rVV10 run on HfSe2TaTe2 [P2/m] finished: average volume per atom = 26.9 A^3/atom
hybrid DFT (HSE06) run on CaAuAlSi2 [I-4m2] finished: formation energy from the elements = -0.38 eV/atom
DFT (r2SCAN) run on F6Li2Si [P-31m] finished: wavenumber of the lowest-lying optical phonon at the Brillouin zone centre (negative if imaginary) = 165.1 cm-1, ⟨ε∞⟩ = 2.000, directionally averaged long-wavelength refractive index = 1.414, refractive index difference ne − no = 0.001
MACE-MPA-0 (machine-learned potential) run on delafossite CuO2Y [R-3m], +2% biaxial strain in the (11-20) plane finished: average volume per atom = 16.3 A^3/atom